First-principles data

Within r2SCAN, Al2CaSi2 [#164] is found to have an E_f of -0.4 eV atom⁻¹. Within r2SCAN+rVV10, Hf5N4Zr [#12] is found to have an E_f of -1.6 eV atom⁻¹. Within r2SCAN, AuSb5Tb6 [#12] is found to have an E_f of -1.3 eV atom⁻¹. Within r2SCAN, AgAl7O48W12 [#1] (without spin polarization) is found to have an E_f of -2.5 eV atom⁻¹. Within r2SCAN, LaYNi10 [Pmmm] is found to have an E_f of -0.3 eV atom⁻¹. BaPb15Se16 [#229] was studied in r2SCAN+rVV10, where its E_f equals -0.8 eV atom⁻¹. Ga2Mn4Tc3 [#2] was studied in r2SCAN, where its E_f equals -0.2 eV atom⁻¹. Ca2CuPd3 [#166] was studied in r2SCAN+rVV10, where its E_f equals -0.6 eV atom⁻¹. AsPd5Sm [#123] was studied in r2SCAN, where its E_f equals -0.7 eV atom⁻¹. Ni2PbSc2 [#65] was studied in r2SCAN, where its E_f equals -0.5 eV atom⁻¹. Within r2SCAN, Mo4Nb5Ti2 [#12] is found to have an E_f of -0.1 eV atom⁻¹. SrMg7Zn24O32 [P1] was studied in r2SCANh, where its E_f equals -2.0 eV atom⁻¹.